Computed values

We ran HSE06 on the Ti_i defect in ferroelectric LN (space group #161) (remark: the guest may have taken a host atom's site; this charge state isn't settled) and found that its nearest-neighbour Ti–O distance, charge state +4 is 1.89 Å and its nearest-neighbour Ti–O distance, charge state +3 is 1.95 Å.
We ran rev-vdW-DF2 on the band of the O-H stretch of hydrogen-bonded OH bonded to two Ga (the 2nd highest in wavenumber of 4 such; 2 modes per cell) on hydroxylated β-Ga2O3(010) (5.8 terminal OH/nm², 5.8 bridging OH/nm²) (1.4 nm² cell) (remark: not checked against measurements) and found that its infrared intensity I⊥ (per cell, field perpendicular to the surface plane) is 120 km/mol.
When gaseous ZrMeF (name: fluoro(methyl)zirconium) is calculated with ωB97X-D3(BJ) (remark: a ground state's spin is unsure), the interatomic distance d(Zr-C) is 2.214 Å, the interatomic distance d(Zr-F) is 1.915 Å and the ∠C–Zr–F is 123 degrees.
We ran rev-vdW-DF2 on WCl2 adsorbed on W(110) and found that its minimum W(ads)-W(surf) bond distance is 2.53 Å, its minimum adsorbate–surface Cl–W distance is 2.59 Å and its length of the W–Cl bond in the adsorbed state is 2.35 Å.
We ran r2SCAN on HSE06 geometries on the N_O–F_O pair in monoclinic hafnium dioxide (charge -1, spin 1/2, on the O site with 4 Hf at a mean 2.20 Å and the O site with 3 Hf at a mean 2.08 Å, about C1 symmetry, nucleus: O with 4 Hf at 2.12 to 2.29 Å, 2.13 Å from the atom with the most spin) (remark: in a test radical the isotropic part was over 25% off the all-electron value) and found that its a_iso(¹⁷O) is -9.19 MHz and its anisotropic part b of the ¹⁷O hyperfine interaction (A∥ = a_iso + 2b) is -6.83 MHz.
When one impact of a neutral 14.3 eV Xe atom on bare Pt(111) (incident at 45° from the normal, on a line that passes 1.72 Å from Pt at the top and 1.99 Å from Pt at the top, slab at 0 K, at the moment of the greatest force on the projectile) is calculated with r2SCAN molecular dynamics (remark: one trajectory, not a mean), the instantaneous force on the projectile is 14.5 eV/Å, the distance from the impinging particle to its closest platinum neighbor is 2.11 Å, the projectile depth below the topmost host atom (negative if above) is -1.87 Å and the Ek(projectile) is 9.87 eV.
When an O atom (neighbours Ga at 1.88 Å (which has 4 O), Ga at 1.91 Å (4 O), Zn at 2.13 Å (4 O), Zn at 2.28 Å (4 O); 2.75 Å from the defect) at interstitial H (charge -1; as H on metal; nearest metals Zn at 1.6 Å, Ga at 2.6 Å, Zn at 2.6 Å, Zn at 3.0 Å and Ga at 3.1 Å) in amorphous ternary oxide containing gallium and zinc in a mole ratio of 1 to 1 is calculated with r²SCAN (remark: such values missed their lab check; a learned potential made the glass; usually not the lowest form at this charge; the sign means little, as η is near 1), the ¹⁷O quadrupole coupling constant (C_Q) is -3.51 MHz and the electric field gradient asymmetry parameter is 0.95.
We ran r2SCAN+rVV10 on In/Sb co-substituted anatase TiO2 with 4 In and 4 Sb on the Ti sublattice per 8 f.u. (lowest arrangement found, stress-free, space group I-4m2) (remark: not checked against measurements) and found that its average bond length dav of Sb is 1.987 Å, its effective CN of Sb atoms is 6, its average bond length dav of In is 2.131 Å and its effective CN of In atoms is 5.6.
We ran collision-limit rate theory on CCSD(T)//ωB97X-D3(BJ) on the vapor-phase conversion of TiI4 and BH3 into TiHI3 and BH2I by exchange of ligands (remark: not checked against measurements; no saddle was found, and the real rate may be far lower) and found that its log10 of an upper limit on the rate constant (cm³ molecule⁻¹ s⁻¹) at 100 °C in the high-pressure limit is -22.1, its log10 of an upper limit on the rate constant (cm³ molecule⁻¹ s⁻¹) at 200 °C in the high-pressure limit is -18.9, its log10 of an upper limit on the rate constant (cm³ molecule⁻¹ s⁻¹) at 300 °C in the high-pressure limit is -16.7 and its log10 of an upper limit on the rate constant (cm³ molecule⁻¹ s⁻¹) at 400 °C in the high-pressure limit is -15.2.
We ran r²SCAN on the Ta_Si defect in diamond cubic silicon (net spin 0 μB at charge +1 and 1 μB at charge 0) and found that its ΔQ (+1/0) is 11.70 amu^½ Å and its largest atom displacement on changing charge state, +1/0 is 0.79 Å.
We ran RPBE on the v_Ti defect in alpha-titanium (space group #194) (remark: the same calculation in PBEsol missed its lab check) and found that its defect relaxation volume is -6.5 Å³, its formation energy sensitivity to equibiaxial tensile strain in the (001) plane, ∂E_form/∂ε is 35 meV/% and its strain derivative of the defect formation energy under uniaxial tension along [100] is 11 meV/%.
When an In atom (bonded to 5 O; 3.23 Å from the defect) at interstitial H (charge +1; as a hydroxyl; nearest metals In at 2.9 Å, In at 2.9 Å, In at 2.9 Å, In at 3.1 Å and In at 3.1 Å) in amorphous In2O3 (a-In2O3) is calculated with LAK on r2SCAN geometries (remark: such values missed their lab check, which had only other elements; a learned potential made the glass), the ¹¹⁵In quadrupolar coupling constant C_Q is -115 MHz.